Relaxed structures from a DFT study of Ruddlesden-Popper Sr5Ti4O13 with 1 La for Sr and 1 Na for Sr in 2 formula units; lowest arrangement found, stress-free

They can include metastable forms, forms that only their symmetry keeps from distorting, and reference structures, such as a clean host or a free molecule. Many lattices were held, and may come from another functional. Learned potentials proposed many of the starting structures, and made any amorphous part.

A crystal, started in the Ruddlesden–Popper n = 4 structure (1 La, 1 Na, 26 O, 8 Sr and 8 Ti atoms), loosely relaxed in PBEsol with the lattice free:
44
Lattice="3.8746 3.8795 0.0025 3.8723 -3.8772 -0.0052 -1.9311 -1.9575 -17.9203" pbc="T T T"
O 5.667 -1.955 -17.89
O 1.99 -1.91 -17.893
O 2.162 -3.876 -15.963
O -0.043 -2.251 -16.028
Ti 5.777 -1.872 -15.96
Ti 1.881 -1.875 -15.949
O 1.627 0 -15.914
O 3.829 -1.621 -15.785
Sr 3.823 -3.819 -13.952
O 1.739 -1.985 -14.031
La 3.827 0.106 -13.973
O 2.047 1.937 -14.027
O 3.827 -1.924 -12.233
O 2.017 0.026 -12.157
O 1.766 -3.851 -12.118
O -0.045 -1.857 -11.99
Ti 1.891 -1.892 -11.933
Ti 5.761 -1.892 -11.938
Sr 3.823 0.024 -10.262
Na 3.827 -3.786 -10.244
O 5.657 -1.957 -10.103
O 2 -1.91 -10.099
O 3.776 -3.893 -7.811
O 3.869 0.067 -7.826
Sr 1.891 -1.929 -7.654
Sr 5.767 -1.906 -7.657
Ti 3.829 -3.861 -5.941
O 3.858 -1.913 -5.878
O 1.891 -0.01 -5.897
Ti 3.827 0.022 -5.886
O 5.76 0.057 -5.788
O 3.793 1.961 -5.806
O 3.894 -3.821 -3.881
Sr 1.895 -1.924 -3.892
Sr 5.767 -1.925 -3.894
O 3.753 -0.004 -3.887
Ti 3.83 -3.851 -1.984
O 5.759 -0.137 -2.013
Ti 3.832 0.024 -1.957
O 3.982 1.961 -1.96
O 3.666 -1.914 -1.912
O 1.889 0.179 -1.848
Sr 5.765 -1.893 -0.026
Sr 5.761 1.965 -0.027

A crystal, started in the Ruddlesden–Popper n = 4 structure (1 La, 1 Na, 26 O, 8 Sr and 8 Ti atoms), loosely relaxed in PBEsol with the lattice free:
44
Lattice="3.8805 3.8739 0.0038 3.8775 -3.8709 0.0064 -1.9638 -1.9308 -17.9127" pbc="T T T"
Sr 3.842 -3.855 -17.872
Sr 3.826 0.012 -17.864
O 1.756 -3.854 -16.046
O -0.029 -1.765 -15.995
O 3.847 -2.073 -15.928
Ti 1.902 -1.925 -15.942
Ti 5.783 -1.925 -15.911
O 2.068 0.016 -15.888
Sr 3.851 -3.863 -14.004
O 1.872 -1.989 -14.01
O 5.816 -1.846 -14.015
Sr 3.856 0.01 -14.004
O 3.843 -1.887 -12.086
O 1.874 0.013 -12.113
O 1.938 -3.854 -11.998
O -0.031 -1.954 -12.024
Ti 1.912 -1.925 -12.011
Ti 5.787 -1.922 -11.956
Sr 3.857 -3.854 -10.243
Sr 3.839 0.011 -10.244
O 5.744 -1.969 -10.087
O 1.94 -1.872 -10.067
O -0.061 -0.081 -7.809
O 3.906 0.1 -7.805
Na 5.793 -1.898 -7.659
Sr 1.872 -1.92 -7.63
Ti 3.822 -3.857 -5.967
Ti 3.825 0.021 -5.971
O 3.76 -1.921 -5.885
O 1.912 0.1 -5.821
O 5.79 -0.068 -5.732
O 3.914 1.951 -5.681
La 5.706 -1.922 -3.962
O 3.946 -3.714 -3.872
Sr 1.879 -1.915 -3.92
O 3.862 -0.129 -3.874
O 3.553 1.948 -2.126
Ti 3.81 0.002 -1.956
O 5.817 0.282 -1.99
Ti 3.811 -3.85 -1.945
O 4.195 -1.923 -1.894
O 1.939 -0.265 -1.923
O 3.904 0.108 -0.011
O 3.843 3.793 -0.018

A crystal, started in the Ruddlesden–Popper n = 4 structure (1 La, 1 Na, 26 O, 8 Sr and 8 Ti atoms), loosely relaxed in PBEsol with the lattice free:
44
Lattice="3.8769 3.8707 0 3.8728 -3.8666 0.0039 -1.9475 -1.9265 -18.0239" pbc="T T T"
Sr -0.006 -0.003 -17.921
Sr 3.877 0.002 -17.916
O 3.886 -1.861 -16.156
O 1.87 -0.004 -16.213
O 0.011 -2.026 -16.063
O 2.037 -3.874 -16.016
Ti 1.944 -1.933 -15.961
Ti 1.942 1.929 -15.96
O 1.99 -1.851 -14.135
O 1.901 1.848 -14.135
Sr 0.006 -0.003 -14.024
Sr 3.887 0.001 -13.973
O 1.955 -3.87 -12.23
O 0.008 -1.9 -12.211
O 3.883 -1.967 -12.123
O 1.943 0 -12.098
Ti 1.941 -1.935 -11.98
Ti 1.948 1.933 -11.98
Sr -0.005 -0.006 -10.352
Na 3.903 0.011 -10.344
O 1.89 -2.002 -10.145
O 1.992 1.996 -10.142
O 0.073 0.07 -7.864
O 3.854 -0.104 -7.831
Sr 1.928 -1.922 -7.735
Sr 5.771 -1.926 -7.73
Ti 3.854 0 -5.959
O 3.741 1.927 -5.988
Ti 3.853 -3.868 -5.92
O 5.827 0.168 -5.901
O 4.014 -1.948 -5.761
O 1.948 -0.196 -5.794
O -0.005 -0.168 -3.958
La 1.861 -1.945 -3.891
Sr 5.791 -1.933 -3.907
O 3.992 0.15 -3.946
O 3.627 -1.953 -2.193
O 1.963 0.196 -2.089
O 5.842 -0.254 -1.973
Ti 3.852 -3.881 -1.904
Ti 3.855 -0.009 -1.919
O 4.187 1.92 -1.923
O 3.94 -3.763 -0.067
O 3.844 -0.122 -0.072

A crystal, started in the Ruddlesden–Popper n = 4 structure (1 La, 1 Na, 26 O, 8 Sr and 8 Ti atoms), relaxed in PBEsol with the lattice free:
44
Lattice="3.8676 3.8681 0.0011 3.867 -3.8675 -0.0019 -1.9319 -1.9409 -18.0106" pbc="T T T"
Sr -0.007 -3.853 -18
La 3.869 -3.83 -17.994
O 2.212 -3.859 -16.167
O -0.012 -2.151 -16.15
O 3.857 -1.676 -16.069
O 1.632 0.011 -16.125
Ti 1.927 -1.918 -15.987
Ti 5.796 -1.917 -15.982
O 1.893 -1.948 -14.151
O 5.823 -1.911 -14.149
Sr 3.856 -3.855 -14.011
Sr 3.858 0.012 -13.952
O 1.913 -3.86 -12.152
O 3.857 -1.974 -12.191
O 1.931 0.008 -12.182
O -0.01 -1.876 -12.146
Ti 1.923 -1.924 -11.976
Ti 5.791 -1.925 -11.975
Sr 3.859 -3.855 -10.345
Na 3.852 0.002 -10.327
O 1.946 -1.909 -10.141
O 5.772 -1.943 -10.14
O 3.835 -3.87 -7.876
O 3.88 0.021 -7.85
Sr 1.924 -1.931 -7.716
Sr 5.795 -1.923 -7.715
Ti 3.86 0.008 -5.984
Ti 3.86 -3.86 -5.942
O 3.914 -1.929 -5.899
O 1.922 -0.05 -5.908
O 5.794 0.065 -5.855
O 3.803 1.945 -5.873
Sr 1.93 -1.92 -3.964
Sr 5.796 -1.927 -3.958
O 0.023 0.022 -3.917
O 3.819 -0.007 -3.907
Ti 3.858 -3.837 -1.984
O 3.579 -1.932 -1.95
O 5.791 -0.322 -1.97
Ti 3.866 0.03 -1.998
O 4.138 1.94 -1.983
O 1.921 0.332 -1.879
O 3.908 0.019 -0.038
O 7.661 -0.027 -0.041

A crystal, started in the Ruddlesden–Popper n = 4 structure (1 La, 1 Na, 26 O, 8 Sr and 8 Ti atoms), relaxed in r2SCAN+rVV10 with the lattice free:
44
Lattice="3.874 3.8736 0 3.874 -3.8736 -0.0002 -1.9365 -1.9371 -18.0461" pbc="T T T"
Sr -0.009 -3.861 -18.035
La 3.866 -3.861 -18.03
O 2.198 -3.862 -16.174
O 1.658 0.014 -16.168
O -0.01 -2.143 -16.138
O 3.866 -1.704 -16.138
Ti 1.928 -1.924 -16.015
Ti 5.802 -1.924 -16.009
O 1.927 -1.927 -14.178
O 5.802 -1.921 -14.176
Sr 3.864 -3.861 -14.037
Sr 3.864 0.013 -13.985
O 1.92 -3.861 -12.183
O 3.864 -1.966 -12.187
O -0.01 -1.882 -12.188
O 1.933 0.013 -12.188
Ti 1.925 -1.923 -11.998
Ti 5.799 -1.923 -11.996
Sr 3.863 -3.86 -10.357
Na 3.853 0.018 -10.366
O 1.927 -1.921 -10.164
O 5.803 -1.928 -10.163
O 3.863 -3.861 -7.883
O 3.864 0.014 -7.868
Sr 1.927 -1.924 -7.737
Sr 5.801 -1.923 -7.736
Ti 3.864 -3.86 -5.95
Ti 3.864 0.013 -5.998
O 3.903 -1.926 -5.897
O 1.925 -0.026 -5.893
O 5.803 0.052 -5.892
O 3.826 1.952 -5.895
Sr 1.928 -1.924 -3.97
Sr 5.802 -1.924 -3.968
O 3.865 -3.859 -3.925
O 3.864 0.012 -3.913
Ti 3.865 -3.86 -1.989
O 3.61 -1.925 -1.967
Ti 3.865 0.013 -2.006
O 4.12 1.952 -1.971
O 5.803 -0.287 -1.934
O 1.926 0.314 -1.933
O 3.863 -3.863 -0.04
O 3.864 0.016 -0.037

A crystal, started in the Ruddlesden–Popper n = 4 structure (LaNaSr8Ti8O26), relaxed in LDA with the lattice free:
{"group": "C2", "cell": {"a": 5.417, "b": 35.684, "c": 5.417, "beta": 90.0}, "sites": [["La", "2a", 0, 0.4999, 0], ["Na", "2b", 0, 0.787, 0.5], ["O", "2a", 0, 0.0014, 0], ["O", "2a", 0, 0.1092, 0], ["O", "2a", 0, 0.2192, 0], ["O", "2a", 0, 0.7817, 0], ["O", "2a", 0, 0.8928, 0], ["O", "2b", 0, 0.2817, 0.5], ["O", "2b", 0, 0.3929, 0.5], ["O", "2b", 0, 0.5013, 0.5], ["O", "2b", 0, 0.6091, 0.5], ["O", "2b", 0, 0.7187, 0.5], ["O", "4c", 0.2065, 0.554, 0.2062], ["O", "4c", 0.211, 0.4484, 0.7891], ["O", "4c", 0.2122, 0.055, 0.2874], ["O", "4c", 0.2174, 0.9475, 0.7176], ["O", "4c", 0.2416, 0.1637, 0.7422], ["O", "4c", 0.2423, 0.6638, 0.7583], ["O", "4c", 0.2428, 0.3383, 0.2428], ["O", "4c", 0.2479, 0.8382, 0.252], ["Sr", "2a", 0, 0.2875, 0], ["Sr", "2a", 0, 0.3892, 0], ["Sr", "2a", 0, 0.6105, 0], ["Sr", "2a", 0, 0.7147, 0], ["Sr", "2b", 0, 0.0001, 0.5], ["Sr", "2b", 0, 0.1107, 0.5], ["Sr", "2b", 0, 0.2148, 0.5], ["Sr", "2b", 0, 0.8876, 0.5], ["Ti", "2a", 0, 0.0556, 0], ["Ti", "2a", 0, 0.1655, 0], ["Ti", "2a", 0, 0.8329, 0], ["Ti", "2a", 0, 0.944, 0], ["Ti", "2b", 0, 0.333, 0.5], ["Ti", "2b", 0, 0.4441, 0.5], ["Ti", "2b", 0, 0.556, 0.5], ["Ti", "2b", 0, 0.6667, 0.5]]}
